crystal  symmetry  system  functional  remark  result
CuAu-I ordered InGaAs2  P-4m2  Zn on Ga's site next to interstitial H, In and Ga in alternate (001) planes (the real alloy is mostly random), charge 0, Cs symmetry, local vibrational mode: the 3rd highest of 3, a bend or wag of H across its bond to As  r2SCAN  -  deuterium isotopic shift Δν in the harmonic approximation (D substituted for the defect H) -108.2 1/cm; ratio of harmonic wavenumbers before and after replacing the H atom in the defect with deuterium 1.356
alpha-aluminum(III) oxide  -  osmium substitutional on aluminum, in its lowest form at each charge  DD-r2SCAN  not checked against measurements  ε(+1/0) − Ev 4.52 eV; dε(+1/0)/dP, referenced to the VBM 3 meV/GPa; linear pressure coefficient of E_CBM − ε(+1/0) 48 meV/GPa
a-InGaZnO (In:Ga:Zn = 3:1:1)  -  O atom (neighbours Zn at 1.90 Å (which has 4 O), In at 2.09 Å (3 O), In at 2.19 Å (6 O); 3.41 Å from the defect) at an O vacancy with one H 3.6 Å away (charge -1; as H on metal; the missing O was bonded to 3 In; the metals nearest to the vacant site are Ga at 1.7 Å, In at 1.7 Å, In at 2.3 Å, In at 3.1 Å and In at 3.1 Å)  HSE06 on r2SCAN geometries  such values missed their lab check; a learned potential made the glass; it may ionize in a larger cell; metals trap two of the electrons, and in HSE06 such forms are almost never as stable as charge +1  C_Q (e²qQ/h) of ¹⁷O 5.30 MHz; electric field gradient asymmetry parameter 0.65
hafnium zirconate  Pc  complex formed by an yttrium substitutional on hafnium and a fluorine substitutional on oxygen, polar orthorhombic phase, Hf and Zr in alternate (001) planes, charge +1, spin 1/2, on the O site with 2 Hf and 1 Zr at a mean 2.11 Å, about C1 symmetry, nucleus: Y with 1 F at 2.20 Å and 6 O at 2.20 to 2.35 Å, part of the defect, 2.35 Å from the atom with the most spin  PBEsol on HSE06 geometries  a lower, rearranged state exists; the isotropic part lacks core polarization  isotropic part of the ⁸⁹Y hyperfine tensor 0.91 MHz; axial component b of the ⁸⁹Y hyperfine tensor (where A∥ = a + 2b) -0.58 MHz